| crystal | system | functional | remark | result |
|---|---|---|---|---|
| SiHBr₃(ads) → SiBr₃(ads) + H(ads) on Si-terminated tetragonal MoSi₂(112) | - | rev-vdW-DF2 | not checked against measurements | energy of reaction with all species adsorbed separately -1.30 eV |
| surface reaction MoCl(ads) → Mo(ads) + Cl(ads) on Mo(110) | - | RPBE//rev-vdW-DF2 | this method puts whole depositions too far uphill | energy of reaction with all species adsorbed separately -0.19 eV |
| clean (111) surface of copper | reaction SiMe2(NMe2)2 → C6H17N2Si* + H* (by C-H scission; SiMe2(NMe2)2 = bis(dimethylamino)dimethylsilane), lateral cell area: 0.88 nm² | optB88-vdW//r2SCAN+rVV10 | not checked against measurements | reaction energy to the adsorbed products relative to the separated reactants (annealed surface) -0.18 eV |
| amorphous MoO₃ with 4.1 × 10¹⁴ OH/cm² (model of Mo native oxide) | reaction O-H* + MoCl5 → O-MoCl4* + HCl at a full inhibitor layer of aniline (bound by aniline + OH* → C6H6N* + H2O; 2.7 per nm²), lateral cell area: 1.46 nm² | rev-vdW-DF2//r2SCAN+rVV10 | not checked against measurements; a structure isn't fully relaxed; one patch of a glass that a learned potential made | energy of the adsorbed products relative to the separated reactants -0.91 eV |
| CH₂NCH* → CH₂N* + CH* on Si-terminated TaSi₂(10-12) | - | r2SCAN+rVV10//rev-vdW-DF2 | not checked against measurements; the surface itself rearranges | energy of reaction with all species adsorbed separately -0.76 eV |
| bare Ru(10-10) | reaction BuSH → SBu* + H* (by S-H scission; BuSH = butanethiol), 0.92 nm² cell | optB88-vdW//r2SCAN+rVV10 | not checked against measurements; its electronic state is in doubt; r2SCAN+rVV10's magnetism here may be an artefact | energy of the adsorbed products relative to the separated reactants -3.04 eV |
| *AlH(CH₃)₂Br → *AlH(CH₃)₂ + *Br on Al₃Ti(110) (Al-terminated) | - | rev-vdW-DF2 | this method puts whole depositions too far uphill | energy of reaction with all species adsorbed separately 0.05 eV |
| the reaction Ni(CH2CHCH2)2* → Ni(CH2CHCH2)(CH2CHCH)* + H* on Ni(111) | - | optB88-vdW//rev-vdW-DF2 | this method puts whole depositions too far uphill | energy of reaction with all species adsorbed separately -0.47 eV |
| cyclo[CCH₂CHCHCHCHCH₂CH]* → cyclo[CCH₂CHCHCHCHCHCH]* + H* on Al-terminated θ-CuAl₂(001) | - | rev-vdW-DF2 | not checked against measurements | energy of reaction with all species adsorbed separately 0.13 eV |
| the reaction AlH(CH3)2* + TiBr4* → AlH(CH3)2Br* + TiBr3* on Al-terminated γ-TiAl(110) | - | RPBE//rev-vdW-DF2 | this method puts whole depositions too far uphill; a bond is so stretched that an adsorbate may be little more than its pieces; may include the slab's own magnetism | energy of reaction with all species adsorbed separately 0.15 eV |
| hydroxylated anatase TiO2(001), with 4.7 terminal OH per nm² | reaction O-H* + (O)2Ti(OiPr)2* → (O)3Ti(OiPr)* + iPrOH (later ligand exchange; following O-H* + Ti(OiPr)4 → O-Ti(OiPr)3* + iPrOH and then O-H* + O-Ti(OiPr)3* → (O)2Ti(OiPr)2* + iPrOH; the grafted Ti is bonded to two O of the surface), 1.28 nm² cell | rev-vdW-DF2//r2SCAN+rVV10 | not checked against measurements; may be largely strain | reaction energy including product desorption 1.05 eV; reaction energy to the adsorbed products, before desorption 0.33 eV; desorption energy E_des (gaseous product) 0.72 eV |
| reaction SiH3I* → SiH2I* + H* on Si-terminated ZrSi2(021) (axes c < a < b) | - | r2SCAN+rVV10//rev-vdW-DF2 | not checked against measurements | energy of reaction with all species adsorbed separately -1.45 eV |
| Ge-terminated Si(001)-(2×1), clean apart from the reaction site, with Ge as the top atomic layer | reaction Ge2H5* → GeH2* + GeH3* (decomposition of an adsorbed fragment; the group's GeH3 moves to a surface Ge atom that is three or more bonds from its site, and its Ge atom bonds to a surface Ge atom that is bonded to its site) at the two atoms of one dimer (Ge-Ge2H5 and Ge-H), 2.36 nm² slab cell | r2SCAN+rVV10 | not checked against measurements; other bonds change too | reaction energy -0.65 eV |
| elementary step Mo(NH₃)Cl₂* → Mo(NH₂)Cl₂* + H* on β-Mo₂N(001) (Mo/N termination) | - | optB88-vdW//rev-vdW-DF2 | this method puts whole depositions too far uphill | energy of reaction with all species adsorbed separately -0.37 eV |
| PSG with a 1:8 P:Si atomic ratio (modeled as Si₃₂P₄O₇₄) | reaction Si-O + HF → Si-F + H-O of one molecule with one Si-O bond, single typical site: bond length 1.6 Å, Si under attack with 4 O neighbors, departing O with 2 Si neighbors and a bond angle of 156° | r2SCAN on r2SCAN+rVV10 geometries | the same calculation in r2SCAN+rVV10 missed its lab check on reaction energies; the glass is a bond-switching model | net reaction energy E_rxn (reference: molecule in vacuum and empty glass matrix, negative values favorable) 0.22 eV |
| a-Si₃N₄ slab carrying 4.3 F and 4.3 NH per nm² of surface | etch step (*N)SiF3 + HF(g) → *NH + SiF4(g) (HF breaking the last Si-N back bond; once the site has reacted with 2 HF), initial d(Si-F) = 1.57, 1.58, 1.58 Å and d(Si-N) = 1.67 Å at the reacting Si, 1.67 Å bond broken, cell area 1.16 nm² | rev-vdW-DF2//r2SCAN+rVV10 | not checked against measurements; its edge-sharing tetrahedra may be unusually reactive; one patch of a glass that a learned potential made; one site of one small amorphous model; the surface is metastable, as it has a lower form | ΣE(isolated products) − ΣE(isolated reactants) -0.45 eV; energy of the adsorbed products relative to the separated reactants -0.71 eV; desorption energy E_des of the volatile product 0.26 eV |
| SiH₃OC(CH₃)(CHC(CH₃)(O))(a) → acac(a) + SiH₃(a) on CoSi₂ (110) with Co/Si termination | acac: acetylacetonate | RPBE//rev-vdW-DF2 | not checked against measurements; a lower, chelated state may have been missed | energy of reaction with all species adsorbed separately -0.73 eV |
| Au(111) bearing 3.4 terrace Cl per nm² | etch step *AuCl2 + *Cl → AuCl3(g) (the Au is an adatom, and takes Cl from the terrace), lateral cell area of 1.16 nm² | RPBE//r2SCAN+rVV10 | not checked against measurements | net reaction energy after product desorption 1.66 eV; reaction energy to the adsorbed products, before desorption 0.66 eV; desorption energy of the product molecule 1.00 eV |
| *CH₃CH₂CH₂CH₃ → *CH₃CH₂CH₂CH₂ + *H on Mo₃Si(110) (Si-terminated) | - | optB88-vdW//rev-vdW-DF2 | not checked against measurements | energy of reaction with all species adsorbed separately 0.22 eV |
| surface reaction CH₂NH₂_ads → CHNH₂_ads + H_ads on C54-type TiSi₂(131) terminated by both Si and Ti atoms (axis convention a < b < c) | - | r2SCAN+rVV10//rev-vdW-DF2 | not checked against measurements | energy of reaction with all species adsorbed separately 0.14 eV |
| elementary step SiCl₂I* → SiCl₂* + I* on the Si-terminated (210) surface of TiSi (cell with b < c < a) | - | r2SCAN+rVV10//rev-vdW-DF2 | not checked against measurements | energy of reaction with all species adsorbed separately 0.00 eV |
| dissociation of adsorbed SiCl₂ into adsorbed SiCl and Cl on the Co/Si-terminated CoSi(100) surface | - | optB88-vdW//rev-vdW-DF2 | not checked against measurements | energy of reaction with all species adsorbed separately -0.06 eV |
| amorphous Si₂N₂O functionalized with NH₂ at 1.7/nm², OH at 3.4/nm² and NH at 3.4/nm² | reaction NH2* + aniline → NHPh* + NH3, lateral cell area: 1.18 nm² | rev-vdW-DF2//r2SCAN+rVV10 | not checked against measurements; its edge-sharing tetrahedra may be unusually reactive; one patch of a glass that a learned potential made; the slab has a lower form | energy of the adsorbed products relative to the separated reactants -0.56 eV; ΔEr for non-interacting reactants going to non-interacting products -0.18 eV; desorption energy E_des of the gas-phase product 0.38 eV |
| SiHCl₃* → SiCl₃* + H* step on the Ni-terminated δ-Ni₂Si(100) slab (axes b < a < c) | - | rev-vdW-DF2 | not checked against measurements | energy of reaction with all species adsorbed separately -0.25 eV |
| the reaction HCOOH* → HCO* + OH* on Ir(111) precovered with 11.6 F per nm² | 1.03 nm² cell | RPBE//rev-vdW-DF2 | not checked against measurements | energy of reaction with all species adsorbed separately 0.63 eV |
| amorphous phase of GeO₂ | reaction Ge-O + H2O → Ge-OH + H-O of one molecule with one Ge-O bond, one bond selected for low TS and product energies, r = 1.77 Å, CN(attacked Ge) = 4 O, CN(leaving O) = 2 Ge, angle at the leaving atom 114° | rev-vdW-DF2 on r2SCAN+rVV10 geometries | the same calculation in r2SCAN+rVV10 missed its lab check on reaction energies; a learned potential made the glass | net reaction energy E_rxn (reference: molecule in vacuum and empty glass matrix, negative values favorable) -0.78 eV |
| reaction Al(CH3CH(CH2)CH3)3Cl* + ScCp2* → Sc(CH3CH(CH2)CH3)Cp2* + Al(CH3CH(CH2)CH3)2Cl* on Al/Sc-terminated Al3Sc(111) | - | RPBE//rev-vdW-DF2 | this method puts whole depositions too far uphill; a pose with a barely broken bond is lower | energy of reaction with all species adsorbed separately 0.05 eV |
| CH₂NH* → CH₂* + NH* on Hf/N-terminated HfN(100) | - | optB88-vdW//rev-vdW-DF2 | not checked against measurements; the program warned about an electronic state | energy of reaction with all species adsorbed separately 0.39 eV |
| amorphous Al2O3 with 7.2 OH per nm² | reaction OH* + PhPO3H2 → C6H6O3P* + H2O (PhPO3H2 = phenylphosphonic acid), 1.11 nm² cell | ωB97M-V//r2SCAN+rVV10 | not checked against measurements; one patch of a glass that a learned potential made; the slab has a lower form | energy of the adsorbed products relative to the separated reactants -2.45 eV; ΔEr for non-interacting reactants going to non-interacting products -1.37 eV; desorption energy E_des of the gas-phase product 1.07 eV |
| *CH₃NCH₂ → *CH₂NCH₂ + *H on NiSi₂(111) (Si-terminated) | - | r2SCAN+rVV10//rev-vdW-DF2 | not checked against measurements | energy of reaction with all species adsorbed separately 0.00 eV |
| otherwise clean Si(001)-2×1 | reaction SiHCl* → SiCl* + H* (decomposition of an adsorbed fragment; the group's H moves to a surface Si atom that is bonded to its site) bridging neighbouring atoms of two dimers in one row (Si and Si), 2.36 nm² cell | r2SCAN+rVV10 | not checked against measurements; a state with two lone dangling bonds may have a lower, spin-polarized form; its electronic state is in doubt | reaction energy -0.07 eV |
| reaction Ni(cyclo[CCHCHCHCH])(NO)* → Ni(NO)* + cyclo[CCHCHCHCH]* on Ni/Si-terminated NiSi(111) | - | rev-vdW-DF2 | this method puts whole depositions too far uphill | energy of reaction with all species adsorbed separately -0.10 eV |